Computed values

With r²SCAN with semicore states, we obtain for an In atom (bonded to 6 O at 2.04 to 2.64 Å) in non-crystalline InGaZnO4 (no defects, quench #6) (remark: such values missed their lab check, which had only other elements; a learned potential made the glass) a C_Q (e²qQ/h) of ¹¹⁵In of 156 MHz.